DFT results

compound  system  method  remark  ground-state IAO charge of Si [e]
SiO2-covered Si(001) (model #2)  Si atom (bonded to 4 O at 1.58 to 1.80 Å; 0.0 Å from the defect's centre; 1.5 Å into the amorphous SiO2 from the interface) at a Si dangling bond (backed by three O) (charge +1; 1.5 Å into the amorphous SiO2 from the interface) in a stack  HSE06  one small model of the interface  1.81
SiO2 on the polar planes of SiC (4H polytype, model 3)  Si atom (bonded to 3 O at 1.66 to 1.76 Å and 2 C at 2.02 to 2.12 Å; bonded to the added C; 1.2 Å into the amorphous SiO2 from the interface at the C face (000-1) of 4H-SiC) at interstitial C (charge 0; 0.4 Å into the amorphous SiO2 from the interface at the C face (000-1) of 4H-SiC) in a stack  HSE06  one small model of the interface; a lower structure may be missing  1.50
SiO2 on Si0.75Ge0.25(110) strained to Si  Si atom (bonded to 1 H at 1.47 Å, 2 O at 1.62 to 1.63 Å and 1 Si at 2.33 Å; 1.4 Å into the amorphous SiO2 from the interface) in a stack  HSE06  one small model of the interface  1.20
HfO2/nitrided SiO2/Si(001)  Si atom (bonded to 1 O at 1.71 Å and 2 Si at 2.45 Å; 0.0 Å from the defect's centre; at the Si/SiO2 interface at the channel's lower face) at a Si dangling bond (backed by two Si and one O) (charge -1; at the Si/SiO2 interface at the channel's lower face) in a stack  HSE06  one small model of the interface  0.23